Task: estimate the TM result for Ba2RuCoO6 in Fm-3m.
Answer: formation energy -1.91 eV/atom

Q: What does r²SCAN give for rhombohedral Bi in R-3m (sheared by +1.5% between the [1-100] and [11-20] axes) (remark: doubtful: the k-mesh, or the interpolation on it, may be too coarse)?
A: The density of states within about 0.2 eV of the Fermi level is 0.074 states/eV per atom.